{"formula": "YScAl2O6", "sg": "P21/c", "case": "at 7.5 GPa", "xc": "r2SCAN meta-GGA", "calculated lowest direct bandgap [eV]": 4.231}